Q: What does r2SCAN give for the (20-3) surface of Ra3La4O9 (Cc)?
A: The surface energy γ is 0.72 J m-2.

Task: estimate the r2SCAN result for a (1 0 0)-oriented HfTi<sub>2</sub>N surface (Cmmm, #65).
Answer: surface energy γ 2.06 J m-2

Q: What does r²SCAN+rVV10 give for a (1 1 0)-oriented rutile IrO<sub>2</sub> surface?
A: The surface energy γ is 2.07 J m-2.

Q: What does r2SCAN give for a (3 1 0)-oriented CsCl-type MgRh surface?
A: The surface energy γ is 1.84 J m-2.